When a neutral missing Sb atom (v_Sb) in TiSbTe (#12) (30-atom supercell, elemental reference states) is calculated with r2SCAN, the formation enthalpy is 0.90 eV. We ran PET-MAD-S 1.6 (machine-learned potential) on Si substituting for Ge (site 2 of 3) in Sn2Ge3 (C2/m) (1 in 18) and found that its ΔE_sub is 0.18 eV. When a neutral missing O atom (v_O) (2-fold site) in PbTi2O5 (#59) (periodic cell with 32 atoms) is calculated with B1WC, the calculated largest gap near EF is 1.997 eV and the calculated ε(lowest unoccupied) − ε(highest occupied) is 1.567 eV. When the (010) surface of Ti2VN3 (P21/m) (4.4 Å film) is calculated with PBEsol, the average distance from each atom to its closest neighbor is 1.993 Å, the height difference between the highest and lowest nuclei in the film is 2.912 Å and the shortest interatomic distance is 1.931 Å. We ran LDA on a Sc3NiZn2(110) slab (#123) (slab thickness = 6.8 Å) and found that its N(E) within ~0.2 eV of EF is 1.098 states/eV per atom. We ran r2SCAN+SOC on a neutral missing Al atom (v_Al) (site 2 of 2) in In2GaAlSb4 (#6) (32-atom supercell, elemental reference states) (remark: doubtful: it includes the strain energy of another functional's geometry) and found that its formation enthalpy is 2.49 eV. When In6N2AsPSb2 (#8) is calculated with HSE06, the E_f is 0.14 eV atom⁻¹. When a SnZnO2(010) slab (#6) (slab thickness = 5.1 Å) is calculated with HSE03, the CBM depth below vacuum is 3.30 eV. We ran SevenNet-0 (machine-learned potential) on Eu substituting for La (Eu_La) in BaLa2RuO6 (#148) (1 out of 8) and found that its ΔE_sub is 1.27 eV. We ran HSE06 on the (110) surface of TaNbW2 (P4/mmm) (6.8 Å film) (remark: doubtful: it includes the strain energy of another functional's geometry) and found that its E_surf is 3.24 J m-2. We ran HISS on a neutral missing Zr atom (v_Zr) in Zr4AuGa (#124) (periodic cell with 24 atoms) and found that its N(E) within ~0.4 eV of EF is 0.779 states/eV per atom. We ran PBEsol on K substituting for Na (K_Na) in NaBi2 (#227) (25% K doping) (remark: doubtful) and found that its N(E) within ~0.4 eV of EF is 0.411 states/eV per atom. We ran r2SCAN+rVV10 on RhNiP (#189) and found that its volume per atom is 11.7 Å³ per atom. We ran AM05 on PbHf2ZrO7 (#11) (remark: doubtful: it includes the strain energy of another functional's geometry) and found that its E_f is -3.08 eV atom⁻¹. We ran PBEsol on Y3IrCuNiAl3 (P-6) and found that its volume per atom is 18.5 Å³ per atom. We ran r2SCAN on Zr3NiLi2Al3 (P-62m) and found that its volume per atom is 16.9 Å³ per atom. When a neutral missing H atom (v_H) (2-fold site) in KH3Cu2Se2O10 (#12) (periodic cell with 36 atoms) is calculated with r2SCAN+D3(BJ), the maximum site-projected spin moment is 0.811 Bohr magnetons. When Hg substituting for Tl (Hg_Tl) in GdTlSe2 (#166) (1 out of 7) is calculated with HLE17 (remark: doubtful), the total magnetization of the cell is 48.25 Bohr magnetons and the maximum site-projected spin moment is 6.552 Bohr magnetons. When Ti2Ir6B (#225) is calculated with r2SCAN+SOC, the N(E) within ~0.4 eV of EF is 0.373 states/eV per atom. We ran PBEsol on the (10-10) surface of CaNi2Ga (P63/mmc) (10.6 Å film) and found that its E_surf is 1.76 J m-2. We ran HISS on Zr3MoRu2Si3 (#8) and found that its N(E) within ~0.4 eV of EF is 0.211 states/eV per atom. We ran r2SCAN+rVV10 on Hg substituting for Al (Hg_Al) in CoAlF6 (#148) (1 out of 4) (remark: doubtful: the run may have ended in a false, metastable or unconverged electronic or spin state) and found that its N(E) within ~0.4 eV of EF is 0.274 states/eV per atom, its spin polarization around the Fermi energy is -58.72 % and its maximum site-projected spin moment is 3.328 Bohr magnetons. When Mg2NiAg (#225) is calculated with r2SCAN+rVV10, the N(E) within ~0.4 eV of EF is 0.406 states/eV per atom. We ran SevenNet-l3i5 (machine-learned potential) on HfAu5 (#65) and found that its volume per atom is 18.4 Å³ per atom. We ran OFR2 on NiSe2V2O10 (#2) and found that its calculated largest gap near EF is 1.056 eV and its calculated ε(lowest unoccupied) − ε(highest occupied) is 1.056 eV. We ran PBEsol+DMFT on a Ti3C(100) slab (#71) (slab thickness = 9.1 Å) and found that its largest local d moment surviving at long times in the paramagnet is 0.290 Bohr magnetons, its maximum short-time (τ = 0) d-shell moment is 1.682 Bohr magnetons and its effective mass enhancement is 1.240. We ran HSE06 on CdZn3S3Te (#8) and found that its electron effective mass is 0.18 mₑ. We ran r2SCAN on Cs2N3Br (#127) (remark: doubtful) and found that its harmonic mean of the directional hole effective masses is 3.363 mₑ. When a dicopper trioxide(010) slab (#43) (slab thickness = 14.9 Å) is calculated with LDA, the ionization energy is 7.10 eV. We ran LDA on MoCo3Al2 (#123) and found that its N(E) within ~0.4 eV of EF is 0.564 states/eV per atom. When Mo3Ru2Ni (#187) is calculated with PBEsol, the N(E) within ~0.2 eV of EF is 0.852 states/eV per atom, the shear modulus (VRH average) is 110.5 GPa, the modulus of elasticity (Hill average) is 293.4 GPa, the elastic tensor component C11 is 421.7 GPa, the elastic tensor component C12 is 242.6 GPa and the elastic tensor component C13 is 178.8 GPa. When a VNiGe(010) slab (#11) (slab thickness = 12.1 Å) is calculated with PBEsol, the calculated band gap is 0.00 eV.